Simulation summary

NiRhV$_{2}$ in #123; r2SCAN; optical absorption per unit volume of a small spherical particle in water between 400 and 700 nm 9.3 μm²/μm³; optical absorption per unit volume of a small spherical particle in water between 700 and 1350 nm 3.3 μm²/μm³